{"compound": "a-InGaZnO (In:Ga:Zn = 5:1:6)", "system": "O atom (neighbours Ga at 1.91 Å (which has 3 O), Zn at 1.96 Å (4 O), Zn at 2.02 Å (4 O), Zn at 2.05 Å (4 O); 2.48 Å from the defect) at an O vacancy (charge 0; the missing O was bonded to 1 In, 1 Ga and 2 Zn; nearest metals Ga at 1.5 Å, In at 2.0 Å, Zn at 2.1 Å, Zn at 2.8 Å and Zn at 2.9 Å)", "method": "LAK on r2SCAN geometries", "remark": "such values missed their lab check; a learned potential made the glass", "quadrupole coupling C_Q of ¹⁷O [MHz]": -0.92, "field-gradient asymmetry η": 0.78}
{"compound": "InGaZnO4 in a low-density amorphous state at 5.24 g/cm³", "system": "O atom (bonded to 2 In and 1 Zn; 3.64 Å from the defect) at interstitial H (charge +1; as a hydroxyl; nearest metals Ga at 2.3 Å, Zn at 2.5 Å, In at 2.6 Å, Ga at 2.8 Å and Zn at 3.4 Å)", "method": "r2SCAN", "remark": "such values missed their lab check; a learned potential made the glass; includes a lasting rearrangement of the glass", "quadrupole coupling C_Q of ¹⁷O [MHz]": 4.19, "field-gradient asymmetry η": 0.15}